Task: estimate the GGA-PBEsol result for monoclinic SnSi2Ge3N8 [Pm].
Answer: crystallographic density D_x 4.838 g/cc, average nearest-neighbor distance ⟨d_NN⟩ 1.798 Å, lattice constant a 8.026 Å, unit cell dimension b 3.077 Å, cell length c 8.060 Å and angle β between the conventional lattice vectors a and c 119.5 deg